Simulation summary

r2SCAN shifted to the HSE06 gap run on Sr2RhTaO6 [I4/m, #87] finished: index of refraction at 589 nm for light polarized perpendicular to the c-axis = 2.28, nc(589 nm) = 2.27
DFT (r2SCAN) run on Sc2ZrRh3Si3 [Amm2, #38] finished: number of electrons in occupied 3d states per Sc atom = 1.9, scandium 3d band centre (filled states only, Fermi level at zero) = -2.34 eV, number of electrons in occupied 4d states per Zr atom = 3.0, zirconium 4d band centre (filled states only, Fermi level at zero) = -2.68 eV, number of electrons in occupied 4d states per Rh atom = 8.3, rhodium 4d band centre (filled states only, Fermi level at zero) = -3.11 eV
hybrid DFT (HSE06) run on Cu4HgF12 [Immm, #71] finished: calculated E_gap = 0.00 eV
DFT (r2SCAN) run on RbMo6Se7 [R-3] finished: C15 = -2.8 GPa
r2SCAN+U run on CsPbPuCl6 [C2, #5] finished: number of electrons in occupied 5p states per Cs atom = 6.0, centroid of the occupied Cs 5p PDOS (E_VBM = 0) = -7.43 eV, number of electrons in occupied 6s states per Pb atom = 2.0, centroid of the occupied Pb 6s PDOS (E_VBM = 0) = -6.65 eV, number of electrons in occupied 6p states per Pb atom = 1.2, number of electrons in occupied 6d states per Pu atom = 1.7
r2SCAN+rVV10 run on C14H18N4O12Zn [P-1, #2] finished: CBM effective mass = 2.40 m0
r2SCAN+rVV10 run on Hg3Tl6Se2S [C2/m, #12] finished: number of electrons in occupied 5d states per Hg atom = 9.9, mercury 5d band centre (filled states only, Fermi level at zero) = -7.47 eV, number of electrons in occupied 6s states per Tl atom = 1.8, thallium 6s band centre (filled states only, Fermi level at zero) = -5.66 eV, number of electrons in occupied 6p states per Tl atom = 1.3, number of electrons in occupied 4p states per Se atom = 4.5
DFT (r2SCAN) run on ScTiP [P4/nmm, #129] finished: saturation magnetization = 0.10 T, spin polarisation at the Fermi level = -12 %
r2SCAN shifted to the HSE06 gap run on Li2CaCeS4 [P2/m, #10] finished: refractive index extrapolated to infinite wavelength = 2.38, electronic part of the relative permittivity (εel) = 5.66, refractive index at 589 nm = 2.63, double refraction at long wavelengths = 0.180, birefringence value (Δn) at λ = 589 nm = 0.249, direct absorption onset at α = 1 μm⁻¹ = 2.44 eV
DFT (r2SCAN) run on Na3Ho3HfS8 [R-3m, #166] finished: electron eff. mass (ab plane) = 0.51 m0, effective mass of electrons along the crystallographic c axis = 1.8 m0
DFT (r2SCAN) run on SrAlNbO5 [C2/c, #15] finished: hole band mass in a direction inclined at 9° to [100] = 1.9 m0, m* of holes at 9° from the normal to (001) = 2.8 m0, hole mass along the b-axis = 8.0 m0
DFT (r2SCAN) run on LaPd5Sn2 [Immm, #71] finished: abs. cross section per particle volume (small sphere in water, 400–700 nm) = 16 μm²/μm³, abs. cross section per particle volume (small sphere in water, 700–1350 nm) = 6.5 μm²/μm³
r2SCAN+rVV10 run on Na6AuBr8 [I4/mmm, #139] finished: distance to the convex hull = 39 meV per atom, cohesive energy per atom = 2.94 eV atom⁻¹, ρ_calc = 4.03 g/cm3, spin-orbit-corrected formation energy per atom = -1.434 eV atom⁻¹
DFT (r2SCAN) run on Ca2AgNpO6 [C2/m, #12] finished: CBM effective mass = 3.60 m0
r2SCAN+rVV10 run on Ba3Ca2Sb4 [C2/m] finished: plasma frequency = 0.49 eV, root-mean-square Fermi velocity = 2.35 ×10⁵ m/s, product of electrical resistivity ρ and carrier mean free path λ = 532 ×10⁻¹⁶ Ω m², minimum plasma frequency = 0.15 eV, maximum Drude plasma frequency = 0.71 eV, figure of merit ρλ along the optimal transport axis = 296 ×10⁻¹⁶ Ω m²
r2SCAN+U+rVV10 run on Sr2CuO2Br2 [I4/mmm, #139] finished: Vzz at the Sr nucleus = 0.95 ×10²¹ V/m², EFG asymmetry parameter η at the Sr site = 0.00, magnitude of CQ(Sr) = 7.02 MHz, maximum strontium nuclear quadrupole resonance (NQR) frequency = 1.17 MHz, Vzz at the Cu nucleus = -10.0 ×10²¹ V/m², EFG asymmetry parameter η at the Cu site = 0.00